Calculated properties

Task: estimate the r2SCAN+D3(BJ) result for a neutral O vacancy in Ba2La4Sb3O2 (I4/mmm) (33-atom cell).
Answer: N(E) within ~0.4 eV of E_F 0.491 states/eV per atom

Q: What does r2SCAN-L give for a neutral interstitial C atom (Cᵢ) in InZr₄Te₈ (R3̄m, No. 166) (calculated in a cell of 26 atoms)?
A: The N(E) within ~0.4 eV of E_F is 0.293 states/eV per atom.

Task: estimate the HSE06 result for Na on the Hf site (Na_Hf) in Ir₉ZrHf₂ (P4/mmm, No. 123) (1-in-4 replacement).
Answer: N(E) within ~0.4 eV of E_F 0.613 states/eV per atom

Q: What does HSE06+D3(BJ) give for In on the Ti site (In_Ti) in TiZrSeTe₃ (Pm, No. 6) (1-in-4 replacement) (remark: doubtful: the average over energy may be far from the value at the Fermi level itself, and can even change the other way)?
A: The N(E) within ~0.4 eV of E_F is 0.190 states/eV per atom.

Q: What does GGA-PBEsol give for CuPtHf₄ (P2/m, No. 10)?
A: The N(E) within ~0.4 eV of E_F is 0.638 states/eV per atom.

Q: What does HSE06 give for Pt₃NiSr₂Si₄ (P4̄m2, No. 115)?
A: The N(E) within ~0.4 eV of E_F is 0.408 states/eV per atom.

Q: What does optB86b-vdW give for Cd on the Cr site (Cd_Cr) (4-fold site) in Cr₂₃C₆ (Fm3̄m, No. 225) (1-in-23 replacement)?
A: The N(E) within ~0.4 eV of E_F is 0.908 states/eV per atom.

Q: What does GGA-PBEsol give for AuAg3 (Pnma)?
A: The N(E) within ~0.4 eV of E_F is 0.252 states/eV per atom.

Task: estimate the GGA-PBEsol result for Pt₂Nb (Immm, No. 71).
Answer: N(E) within ~0.4 eV of E_F 0.547 states/eV per atom

Q: What does MS-PBEl give for TaZr₅Ge₄ (P4/m, No. 83)?
A: The N(E) within ~0.4 eV of E_F is 0.630 states/eV per atom.

Task: estimate the r2SCAN+rVV10 result for Fe₃MnNi₄ (I4/mmm, No. 139) (remark: doubtful: it relaxed to a cell whose proportions differ from the given one's by over 8%).
Answer: N(E) within ~0.4 eV of E_F 0.666 states/eV per atom, spin polarization near E_F -58.95 %, highest Gamma-point phonon wavenumber of the calculated cell 337.6 cm^-1, highest spin moment of any atom 3.583 Bohr magnetons, μ_orb of the most magnetic element 0.006 Bohr magnetons and E_mix (ref. NiFe and NiMn, both P4/mmm) 46.12 meV/atom

Task: estimate the r2SCAN+SOC result for Sr substituting for K in KPtF6 (R-3m) (25% Sr).
Answer: N(E) within ~0.4 eV of E_F 0.407 states/eV per atom

Task: estimate the GGA-PBEsol result for PtSbAs (P2₁/c, No. 14).
Answer: N(E) within ~0.4 eV of E_F 0.215 states/eV per atom

Q: What does HSE06 give for MgIn2Bi (P4/mmm) (remark: doubtful)?
A: The N(E) within ~0.4 eV of E_F is 0.385 states/eV per atom.

Q: What does HSE06 give for Y on the Ca site (Y_Ca) in Ga₃Pd₂Ca (P6/mmm, No. 191) (1-in-6 replacement)?
A: The N(E) within ~0.4 eV of E_F is 0.351 states/eV per atom.

Task: estimate the HSE06 result for C14 Cr₂Ti.
Answer: N(E) within ~0.4 eV of E_F 0.433 states/eV per atom